Computed values

| Compound | System | Theory | Remark | Result |
|---|---|---|---|---|
| atomic I adsorbed on Ni/Si-terminated NiSi(111) precovered with 1.9 acac per nm² | 1.54 nm² cell, acac: acetylacetonate | optB88-vdW//rev-vdW-DF2 | the same calculation in rev-vdW-DF2 missed its lab check on clean surfaces | adsorption energy (negative values indicate binding) -2.80 eV |
| Si2Cl6 adsorbed on Si-terminated IrSi(011) (axes b < a < c) precovered with 2.5 CH2CHCH2 per nm² | 1.57 nm² cell | optB88-vdW//rev-vdW-DF2 | the same calculation in rev-vdW-DF2 missed its lab check on clean surfaces | adsorption energy (negative values indicate binding) -0.72 eV; adsorption energy relative to that on the clean surface (positive = destabilized) 0.00 eV |
| MoO₂Cl₂ adsorbate on GaN(0001) with H atop three out of four surface Ga atoms | coverage 0.95 per nm², intact | ωB97M-V//r2SCAN+rVV10 | not checked against measurements; the slab has an unscreened polarization field; at best metastable, as a reacted form is lower in r2SCAN+rVV10; a bond of the surface opens | E_ads (negative for stable adsorption) -1.61 eV |
| ZrBr4 adsorbed on Al-terminated D023-ZrAl3(110) | - | RPBE//rev-vdW-DF2 | the same calculation in rev-vdW-DF2 missed its lab check | adsorption energy (negative values indicate binding) -1.15 eV; formation energy E_f with respect to solid zirconium and gaseous HBr and H₂ -6.68 eV |
| CH₃N(CH₃)CH₂CHCH₂ adsorbed on θ-CuAl₂(101) (Al/Cu-terminated) | - | rev-vdW-DF2 | this method missed its lab check | adsorption energy (negative values indicate binding) -1.49 eV; formation energy w.r.t. CH₄(g) + NH₃(g) + H₂(g) 3.86 eV |
| RhCp(CO)2 adsorbed on Rh(211) precovered with 7.9 O per nm² | 1.78 nm² cell | r2SCAN+rVV10//rev-vdW-DF2 | the same calculation in rev-vdW-DF2 missed its lab check on clean surfaces; the layer rearranges into a higher form than its reference, and a lower one may exist; an adsorbate's ring lies on the surface, and has nearly left its metal; the slab's lower magnetic state isn't used | adsorption energy (negative values indicate binding) -2.85 eV |
| MgCp2 adsorbed on α-cristobalite SiO2(101) with 4.9 F per nm² | coverage 0.61 per nm², intact | RPBE-D3//r2SCAN+rVV10 | not checked against measurements | E_ads (negative for stable adsorption) -0.39 eV |
| InMe3 adsorbed on amorphous Si3N4 with 4.3 F and 4.3 NH per nm² | coverage 0.86 per nm², intact | HSE06-D3//r2SCAN+rVV10 | not checked against measurements; one small patch, and a learned potential made the glass; the surface is metastable, as it has a lower form | E_ads (negative for stable adsorption) -0.90 eV |
| HF adsorbed on Ru/Si-terminated CsCl-type RuSi(110) precovered with 10.3 F per nm² | 0.97 nm² cell | RPBE//rev-vdW-DF2 | the same calculation in rev-vdW-DF2 missed its lab check on clean surfaces; the surface itself rearranges; the layer rearranges into a lower form than its reference; the layer has a lower arrangement that the search missed; the search may have missed a lower arrangement of the layer; may include a further rebuilding of the surface; the layer is metastable | adsorption energy (negative values indicate binding) -0.14 eV |
| SiMe3(NMe2) adsorbed on hydroxylated MgO(111), with 13.1 bridging OH per nm² | coverage 1.09 per nm², intact | RPBE-D3//r2SCAN+rVV10 | not checked against measurements | E_ads (negative for stable adsorption) -0.77 eV |
| Ni(CH2CHCH2)2 adsorbed on Al/Ni-terminated NiAl(110) precovered with 5.3 C2H5 per nm² | 0.94 nm² cell | r2SCAN+rVV10//rev-vdW-DF2 | the same calculation in rev-vdW-DF2 missed its lab check on clean surfaces; the layer has a lower arrangement that the search missed | adsorption energy (negative values indicate binding) -0.61 eV |
| amorphous HfO₂ with 6.7 F per nm², with adsorbed HCOOH | coverage 0.84 per nm², intact | rev-vdW-DF2//r2SCAN+rVV10 | not checked against measurements; one small patch, and a learned potential made the glass; the surface is metastable, as it has a lower form; at best metastable, as a reacted form is lower in r2SCAN+rVV10; a bond of the surface opens | E_ads (negative for stable adsorption) -1.38 eV |